DFT results

r2SCAN + spin-orbit coupling gives holes in the valence band of lead selenide (space group P6_3mc) (remark: The undoped crystal's own electrons and holes change the coefficient by 10 μV/K or more up to 10¹⁸ per cm³ at 300 K, up to 10¹⁹ at 600 K and up to 10²⁰ at 900 K, and the second set's often at heavier doping and lower temperature too. Those values, of which some even have their sign reversed, hang on the gap, and on giving electrons and holes the same relaxation time. r2SCAN usually makes a gap too narrow. HSE06 gives these bands a gap of 0.11 eV) a Seebeck coefficient α for a doping density of 1e+18/cm³ at 900 K of -36 uV/K, a Seebeck coefficient α for a doping density of 1e+19/cm³ at 900 K of -7 uV/K and a Seebeck coefficient α for a doping density of 1e+20/cm³ at 900 K of 132 uV/K.

r2SCAN + spin-orbit coupling predicts that electron carriers in Nb2Co2GaSb (space group I-42d) (remark: The undoped crystal's own electrons and holes change the coefficient by 10 μV/K or more up to 10¹⁹ per cm³ at 900 K, and the second set's often at heavier doping and lower temperature too. Those values hang on the gap, and on giving electrons and holes the same relaxation time. HSE06 gives these bands a gap of 1.22 eV) has a Seebeck coefficient α for a doping density of 1e+18/cm³ at 900 K of -400 uV/K, a Seebeck coefficient α for a doping density of 1e+19/cm³ at 900 K of -568 uV/K, a Seebeck coefficient α for a doping density of 1e+20/cm³ at 900 K of -382 uV/K and a Seebeck coefficient α for a doping density of 1e+21/cm³ at 900 K of -200 uV/K.

r2SCAN + spin-orbit coupling predicts that holes in the valence band of strontium scandate (space group Fd-3m) has a Seebeck coefficient α for a doping density of 1e+18/cm³ at 900 K of 841 uV/K, a Seebeck coefficient α for a doping density of 1e+19/cm³ at 900 K of 642 uV/K, a Seebeck coefficient α for a doping density of 1e+20/cm³ at 900 K of 444 uV/K and a Seebeck coefficient α for a doping density of 1e+21/cm³ at 900 K of 246 uV/K.

HSE06 + spin-orbit coupling gives holes in the valence band of TlHPO3 (space group P2_1/c) a Seebeck coefficient α for a doping density of 1e+18/cm³ at 900 K of 738 uV/K, a Seebeck coefficient α for a doping density of 1e+19/cm³ at 900 K of 539 uV/K, a Seebeck coefficient α for a doping density of 1e+20/cm³ at 900 K of 341 uV/K and a Seebeck coefficient α for a doping density of 1e+21/cm³ at 900 K of 146 uV/K.

HSE06 + spin-orbit coupling predicts that electron carriers in SrPt3Al2 (space group P6/mmm) has a Seebeck coefficient α for a doping density of 1e+18/cm³ at 900 K of -2 uV/K, a Seebeck coefficient α for a doping density of 1e+19/cm³ at 900 K of -2 uV/K, a Seebeck coefficient α for a doping density of 1e+20/cm³ at 900 K of -3 uV/K and a Seebeck coefficient α for a doping density of 1e+21/cm³ at 900 K of -7 uV/K.

r2SCAN + spin-orbit coupling predicts that electrons in C6H6CdINO3 (space group P-1) (remark: The electrons are so heavy that they may hop rather than move in bands, which the calculation assumes) has a Seebeck coefficient α for a doping density of 1e+18/cm³ at 900 K of -753 uV/K, a Seebeck coefficient α for a doping density of 1e+19/cm³ at 900 K of -554 uV/K, a Seebeck coefficient α for a doping density of 1e+20/cm³ at 900 K of -356 uV/K and a Seebeck coefficient α for a doping density of 1e+21/cm³ at 900 K of -153 uV/K.

HSE06 + spin-orbit coupling gives electron carriers in Sr2Cu2ZnO2Se2 (space group I4/mmm) a Seebeck coefficient α for a doping density of 1e+18/cm³ at 900 K of -429 uV/K, a Seebeck coefficient α for a doping density of 1e+19/cm³ at 900 K of -237 uV/K and a Seebeck coefficient α for a doping density of 1e+20/cm³ at 900 K of -87 uV/K.

r2SCAN + spin-orbit coupling predicts that electron carriers in BaSrAs6 (space group Cm) (remark: The undoped crystal's own electrons and holes change the coefficient by 10 μV/K or more up to 10²⁰ per cm³ at 300 K, up to 10²⁰ at 600 K and up to 10²⁰ at 900 K, and the second set's often at heavier doping and lower temperature too. Those values, of which some even have their sign reversed, hang on the overlap, and on giving electrons and holes the same relaxation time. r2SCAN can close a real gap. HSE06 gives these bands a gap of 0.03 eV) has a Seebeck coefficient α for a doping density of 1e+18/cm³ at 900 K of -11 uV/K, a Seebeck coefficient α for a doping density of 1e+19/cm³ at 900 K of -14 uV/K, a Seebeck coefficient α for a doping density of 1e+20/cm³ at 900 K of -38 uV/K and a Seebeck coefficient α for a doping density of 1e+21/cm³ at 900 K of -93 uV/K.